Computed values

HSE06 gives the (11-20) surface of KClF2 [R-3m] (10.8 Å film) a computed lowest direct band-gap energy E_dir of 5.218 eV.
PBEsol gives GaB₄P₅ [R3m, no. 160] (remark: doubtful: the average over energy may be far from the value at the Fermi level itself, and can even change the other way) a density of electronic states g(E) within roughly 0.4 eV on either side of the Fermi level of 0.107 states/eV per atom.
r2SCAN gives FeRh₄ZnIn₂ [P4/mmm, no. 123] a density of electronic states g(E) within roughly 0.4 eV on either side of the Fermi level of 0.291 states/eV per atom, a spin polarisation near the Fermi level of -24.43 % and a largest on-site spin moment of 3.500 μ_B.
r2SCAN gives a (112̄0)-oriented film of Ba₂AgSi (film thickness ~9 Å, plane indexed on the ordered lattice) a workfunction of 2.43 eV.
PET-OMAD-S (machine-learned potential) predicts that a neutral In-on-Ir antisite in Ir2Ni4In2C [P4/mmm] (36-atom cell, from the pure elements) has a formation energy E_f of 1.09 eV.
r2SCAN gives Sr₂MgIr₄Sb₃ [C222, no. 21] a density of electronic states g(E) within roughly 0.4 eV on either side of the Fermi level of 0.489 states/eV per atom.
SG4 predicts that a Sn dopant on a Bi site (Sn_Bi) in Mg₄Ag₅Bi [P4/mmm, no. 123] (substituted fraction x = 1/4) (remark: doubtful) has a density of electronic states g(E) within roughly 0.4 eV on either side of the Fermi level of 0.268 states/eV per atom.
PBEsol gives the (001) facet of HfAuIn [Cmcm, no. 63] (thickness t = 5.1 Å) a workfunction of 4.01 eV.